* AuPS2 (Pm), sheet, 3 layers: PET-OMat-S+D3(BJ) (machine-learned potential) energy of cleavage 0.45 J m⁻²
* NbS2 (P-6m2), sheet, 4 layers: r2SCAN+D3(BJ) (remark: doubtful) energy of cleavage 0.45 J m⁻²
* HfW2O8 (hafnium tungstate) (P-3m1, #164), sheet, N = 2 layers: rVV10 energy of cleavage 0.57 J m⁻²
* SnMgAt4 (C2/m, #12), sheet, 1-layer: HSE06+D3 energy of cleavage 0.14 J m⁻²
* InAt3 (C2/m, #12), sheet, 1-layer: HSE06+D3 energy of cleavage 0.14 J m⁻²
* W2Nb2O11 (R-3m, #166), sheet, 1-layer: r2SCAN+rVV10 energy of cleavage 0.59 J m⁻²
* Li2TeCl6 (P-31m, #162), sheet, N = 2 layers: r2SCAN+D3(BJ) energy of cleavage 0.19 J m⁻²
* Sn3HfS5Se3 (Pm, #6), sheet, 1-layer: PET-MAD-S 1.6+D3(BJ) (machine-learned potential) energy of cleavage 0.30 J m⁻²
* Ni5SnSe2 (I4/mmm), sheet, 2 layers: rVV10 energy of cleavage 0.57 J m⁻²
* VZrHfS6 (R3, #146), sheet, 1-layer: rVV10 energy of cleavage 0.41 J m⁻²
* SnO2 (tin dioxide) (P-3m1, #164), sheet, 1-layer: rev-vdW-DF2 energy of cleavage 0.26 J m⁻²
* CaSn2Br6 (C2/m), sheet, 2 layers: rVV10 energy of cleavage 0.24 J m⁻²